Computed values

Crystal, Space group, System, Theory, Remark, Result
quartz (silicon(IV) oxide), P3221, "F-Hf pair (F_O–Hf_Si), charge 0, spin 1/2, about C1 symmetry, nucleus: O with 1 Si at 1.60 Å and 1 Hf at 1.92 Å, 3.55 Å from the atom with the most spin", HSE06, this charge is never the stable one, ¹⁷O principal hyperfine coupling constant (smallest in magnitude) -7.49 MHz; ¹⁷O principal hyperfine coupling constant (middle by magnitude) -8.19 MHz; ¹⁷O A-tensor eigenvalue of largest magnitude -12.4 MHz; core-polarisation term of the isotropic ¹⁷O HFCC 0.90 MHz
a-InGaZnO (In:Ga:Zn = 1:2:1), -, "In atom (neighbours O at 2.09, 2.14, 2.14 and 2.14 Å; nearest metal Ga at 3.13 Å; 1.73 Å from the defect) with the most spin in its sphere at an O vacancy with one H 3.7 Å away (charge 0; as H on metal; the missing O was bonded to 1 In and 2 Ga; the metals nearest to the vacant site are In at 1.7 Å, Ga at 1.8 Å, In at 2.7 Å, Ga at 2.8 Å and Ga at 3.2 Å)", r2SCAN, a learned potential made the glass; it may ionize in a larger cell; this form is never the stable one in HSE06, local s spin magnetization inside the PAW sphere 0.071 electrons; spin-up minus spin-down p occupancy of the atom's PAW sphere 0.051 electrons; atomic d spin population ρ_d within the PAW radius 0.008 electrons
HfZrO4, Pc, "Sb on Hf's site, net spin 1 μB at charge -2 and 0 μB at charge -3, in a metastable form at charge -2", HSE06, "one charge is never the lowest (negative U); the same atoms are lower as another defect; such barriers missed their lab check, and real ones can be far lower", "ΔE_b for electron capture, q = -2 (classical, from potential energy curves along the configuration coordinate) 0.00 eV; nonradiative electron capture barrier in the Marcus approximation, charge state -2 before capture 0.00 eV"
a-InGaZnO4 (6.9 OH/nm²), -, "band of the antisymmetric C-H stretch of CH3 bonded to N (the lower in wavenumber of 2 such; 2 modes per cell) at the reacting site before the step O-H* + O-SiMe2(NMe2)* → (O)2SiMe2* + HNMe2 (earlier: SiMe2(NMe2)2 binds at O-H and loses NMe2 as HNMe2), in-plane cell area of 1.2 nm²", rev-vdW-DF2, "such values missed their lab check in r2SCAN+rVV10; one small patch, and a learned potential made the glass", intensity-weighted band centre (harmonic) 2942 cm⁻¹
hexagonal La2O3, P-3m1, "Ge on La's site next to interstitial O, charge -1, on the O site with 4 La at 2.37 to 2.45 Å, atom: O with 4 La at 2.30 to 2.63 Å and 3 O at 2.84 to 2.87 Å, part of the defect", HSE06 ΔSCF on r2SCAN geometries, such values missed their lab check, O 1s core-level binding energy shift relative to the average over O sites in the perfect crystal -0.13 eV
bare Si(100) surface with buckled (asymmetric) dimers ordered p(2×2), -, "reaction SiCl3* → SiCl2* + Cl* (further dissociation; following Si2Cl6 → SiCl3* + SiCl3*; the grafted Si is bonded to one Si of the surface; SiCl3 = trichlorosilyl), A = 1.18 nm² per surface cell", transition-state theory on HSE06-D3(BJ)//r2SCAN+rVV10, not checked against measurements; the path was followed in a higher electronic state, base-10 logarithm of the barrier-crossing rate constant in s⁻¹ at 100 °C 2.6; base-10 logarithm of the barrier-crossing rate constant in s⁻¹ at 200 °C 4.9; base-10 logarithm of the barrier-crossing rate constant in s⁻¹ at 300 °C 6.3; base-10 logarithm of the barrier-crossing rate constant in s⁻¹ at 400 °C 7.4
amorphous indium-gallium oxide (1:2 In:Ga), -, "O atom (bonded to 2 In and 2 Ga; 2.77 Å from the defect) at interstitial H (charge -1; as H on metal; nearest metals Ga at 1.5 Å, Ga at 1.9 Å, Ga at 2.8 Å, In at 3.0 Å and Ga at 3.1 Å)", HSE06 on r2SCAN geometries, such values missed their lab check; a learned potential made the glass; usually not the lowest form at this charge, electric quadrupole coupling constant C_Q of the O-17 nucleus 2.91 MHz
"hydroxylated monoclinic HfO2(-111), with 2.3 terminal OH and 2.3 bridging OH per nm²", -, "adsorbed product of the step O-H* + O-Ga(OH)2* → (O)2Ga(OH)* + H2O (earlier: GaMe3 binds at O-H and loses Me as CH4, then H2O replaces the grafted group's Me with OH, releasing CH4 (twice)), coverage 0.76 per nm²", r2SCAN on r2SCAN+rVV10 geometries, the product may have lower forms, change in the vacuum energy level from the adsorbate-free to the adsorbate-covered surface -0.03 eV
short-circuited CoSi2(001)/HfO2(001)/CoSi2(001) capacitor with a ferroelectric Pca2_1 film and Co-terminated electrodes, -, "8 cation planes thick, fluorite-type CoSi2 strained to fit the film, abrupt single-domain model, polarization counted from cubic fluorite, polarized from bottom to top, with one O moved from the film's outermost layer into the electrode at the top interface, one per 52 Å², neutral cell, planes counted from the interface that the polarization points away from", r2SCAN+rVV10, not checked against measurements; the electrode is strained by up to 5.6%, mean cation Bader charge q_Bader in cation plane 7 2.66 e; mean cation Bader charge q_Bader in cation plane 8 2.31 e
Ge4SeS3, P-1, "Cr on Ge's site, an ordered alloy, on the 2i site with 2 S + 1 Se neighbours at a mean 2.48 Å, with the pure elements as reservoirs", r2SCAN+rVV10 with HSE06 band edges, not checked against measurements, ΔH_f (E_F = E_VBM + E_g/2) -0.45 eV; stable charge state q at midgap E_F 0.00 e
baddeleyite (zirconium oxide), -, "F-Ti pair (F_O–Ti_Zr), charge -1, spin 1, on the O site with 3 Zr at a mean 2.09 Å, about C1 symmetry, nucleus: F with 2 Zr at 2.15 to 2.26 Å and 1 Ti at 2.20 Å, part of the defect, 2.2 Å from the atom with the most spin", HSE06, in a test radical the isotropic part was over 25% off the all-electron value, smallest-magnitude principal value of the ¹⁹F hyperfine tensor 13.9 MHz; intermediate-magnitude principal value of the ¹⁹F hyperfine tensor 24.0 MHz; principal fluorine-19 hyperfine coupling of greatest magnitude 26.4 MHz; core contribution to the ¹⁹F Fermi-contact hyperfine coupling -1.52 MHz
"Ti(OH)3-NHTi(OH)3 + HF2⁻ reaction in water (Ti–N cleavage, cluster model of an oxidized Ti nitride surface)", -, "pathway with the entering group first bound to the metal, at 1 M etchant with 3 more explicit waters", ωB97M-V/SMD//B3LYP-D4, "this method missed its lab check; includes the metal's uptake of water; the metal may hold too few waters; forms with a further bridge, which can be much lower, were left out", "electronic energy of the reactant complex relative to the isolated reactants -121.4 kJ/mol; ΔE‡_el (separated reactants → TS1, Ti-F bond formation) -107.1 kJ/mol; ΔE_elec(separated reactants → IM1, bond unbroken, new metal-bound group other than H2O) -145.9 kJ/mol; relative electronic energy of TS2 (Ti–F bond forming, separated reactants = 0) -127.3 kJ/mol; E_elec(TS3, Ti–N cleavage) − ΣE_elec(isolated reactants) -147.5 kJ/mol"